DFT results

Formula  System  Method  Remark  Peak recoil kinetic energy of any single N atom in the slab [eV]  Peak recoil kinetic energy of any single F atom in the slab [eV]  Peak recoil kinetic energy of any single H atom in the slab [eV]
rearranged amorphous Si3N4 with F and NH  one impact of a neutral 35 eV Ar atom, normal incidence, impact parameter 1.77 Å to H (0.7 Å above the top) and 1.30 Å to N (at the top), slab at 0 K  r2SCAN molecular dynamics  one trajectory, not a mean; a learned potential made the glass  5.22  1.17  1.39